Calculated properties

compound	symmetry	case	functional	remark	a_iso(²⁷Al) [MHz]	²⁷Al anisotropic hyperfine constant b (A∥ = a + 2b) [MHz]
α-Al2O3	R-3c	Si on Al's site next to a vacancy of Al, charge 0, spin 1, about C1 symmetry, nucleus: Al with 6 O at 1.82 to 2.00 Å, 1.94 Å from the atom with the most spin	HSE06	the isotropic part lacks core polarization	-11.9	0.62